{"formula": "Pt2SeS3", "sg": "P-3m1", "xc": "HSE06+D3(BJ)", "remark": "doubtful: it includes the strain energy of another functional's geometry", "energy of mixing from PtS2 and PtSe2 in the P-3m1 structure [meV/atom]": 5.260}
{"formula": "Pt2Se3S", "sg": "P-3m1", "xc": "PET-OMat-S (machine-learned potential)", "remark": "doubtful: it includes the strain energy of another functional's geometry", "energy of mixing from PtS2 and PtSe2 in the P-3m1 structure [meV/atom]": 9.310}